Within DFT (r2SCAN), Cd2ZnO3 (space group Imm2) (at 300 K) is found to have a grain-interior phonon thermal conductivity parallel to a at 100 nm grain size of 8.8 W/mK, a κL along b in a single 100 nm grain of 5.7 W/mK and a lattice thermal conductivity along the c axis within a single 100 nm grain of 6.3 W/mK. Within DFT (r2SCAN), Zr2Te (space group Pnma, #62) (at 300 K) (remark: metallic, and in good metals electrons carry most of the heat; the lattice part leaves out scattering by electrons, so may be too high) is found to have a grain-interior phonon thermal conductivity parallel to a at 100 nm grain size of 2.0 W/mK, a κL along b in a single 100 nm grain of 3.9 W/mK and a lattice thermal conductivity along the c axis within a single 100 nm grain of 2.5 W/mK. Ba2Cu3O4F2 (space group I4/mmm) (at 300 K) was studied in DFT (r2SCAN), where its grain-interior phonon thermal conductivity parallel to a at 100 nm grain size equals 2.5 W/mK, its κL along b in a single 100 nm grain equals 2.5 W/mK and its lattice thermal conductivity along the c axis within a single 100 nm grain equals 0.83 W/mK. ZnP2 (space group Pna21) (at 600 K) was studied in DFT (r2SCAN), where its grain-interior phonon thermal conductivity parallel to a at 100 nm grain size equals 3.7 W/mK, its κL along b in a single 100 nm grain equals 3.7 W/mK and its lattice thermal conductivity along the c axis within a single 100 nm grain equals 4.0 W/mK. V2Ca3O3S4 (space group P63, #173) (at 300 K) was studied in DFT (r2SCAN), where its grain-interior phonon thermal conductivity parallel to a at 100 nm grain size equals 1.0 W/mK, its κL along b in a single 100 nm grain equals 1.0 W/mK and its lattice thermal conductivity along the c axis within a single 100 nm grain equals 1.8 W/mK. SnPd2O6 (space group C2/m, #12) (at 300 K) was studied in r2SCAN+rVV10, where its grain-interior phonon thermal conductivity parallel to a at 100 nm grain size equals 15 W/mK, its κL along b in a single 100 nm grain equals 45 W/mK and its lattice thermal conductivity along the c axis within a single 100 nm grain equals 13 W/mK. Within DFT (r2SCAN), TiCr3GaSe8 (space group R3m, #160) (at 300 K) is found to have a grain-interior phonon thermal conductivity parallel to a at 100 nm grain size of 3.8 W/mK, a κL along b in a single 100 nm grain of 3.8 W/mK and a lattice thermal conductivity along the c axis within a single 100 nm grain of 3.4 W/mK. Within r2SCAN+rVV10, SnSeS (space group P63mc, #186) (at 600 K) is found to have a grain-interior phonon thermal conductivity parallel to a at 100 nm grain size of 4.0 W/mK, a κL along b in a single 100 nm grain of 4.0 W/mK and a lattice thermal conductivity along the c axis within a single 100 nm grain of 0.47 W/mK.